Computed values

Al7BN8 (Cm)
functional: r2SCAN
aluminum 3p occupation number per atom: 0.8
DOS-weighted average of E − E_VBM over occupied Al 3p states: -3.15 eV
boron 2p occupation number per atom: 1.3
DOS-weighted average of E − E_VBM over occupied B 2p states: -3.78 eV
nitrogen 2p occupation number per atom: 4.5
DOS-weighted average of E − E_VBM over occupied N 2p states: -2.51 eV

CrCoAlB2 (Amm2)
functional: r2SCAN
boron 2p occupation number per atom: 2.6
mean energy of the filled boron 2p states measured from the Fermi level: -5.78 eV

La4Pd12In (Im-3m)
functional: r2SCAN
indium 5s occupation number per atom: 1.1
mean energy of the filled indium 5s states measured from the Fermi level: -6.40 eV
indium 5p occupation number per atom: 2.2
mean energy of the filled indium 5p states measured from the Fermi level: -2.67 eV

Mg2Pt3Zn (P-3m1)
functional: r2SCAN
platinum 5d occupation number per atom: 9.4
mean energy of the filled platinum 5d states measured from the Fermi level: -3.51 eV
zinc 3d occupation number per atom: 10
mean energy of the filled zinc 3d states measured from the Fermi level: -7.45 eV

Y3Al2Ge4 (P-1)
functional: r2SCAN
yttrium 4d occupation number per atom: 2.2
mean energy of the filled yttrium 4d states measured from the Fermi level: -2.64 eV
aluminum 3p occupation number per atom: 2.0
mean energy of the filled aluminum 3p states measured from the Fermi level: -4.73 eV
germanium 4s occupation number per atom: 1.3
mean energy of the filled germanium 4s states measured from the Fermi level: -9.22 eV

Rb8Br5Cl3 (R-3m)
functional: r2SCAN+rVV10
rubidium 4p occupation number per atom: 6.0
DOS-weighted average of E − E_VBM over occupied Rb 4p states: -8.63 eV
bromine 4p occupation number per atom: 5.8
DOS-weighted average of E − E_VBM over occupied Br 4p states: -0.33 eV
chlorine 3p occupation number per atom: 5.8
DOS-weighted average of E − E_VBM over occupied Cl 3p states: -0.76 eV

HfCo12B6 (R-3m)
functional: r2SCAN
hafnium 5d occupation number per atom: 2.7
mean energy of the filled hafnium 5d states measured from the Fermi level: -2.88 eV
cobalt 3d occupation number per atom: 7.8
mean energy of the filled cobalt 3d states measured from the Fermi level: -2.44 eV
boron 2p occupation number per atom: 2.7
mean energy of the filled boron 2p states measured from the Fermi level: -4.62 eV

Ba2Mg12Ag7 (P-6)
functional: r2SCAN
barium 5p occupation number per atom: 6.0
mean energy of the filled barium 5p states measured from the Fermi level: -13.95 eV
silver 4d occupation number per atom: 9.9
mean energy of the filled silver 4d states measured from the Fermi level: -5.23 eV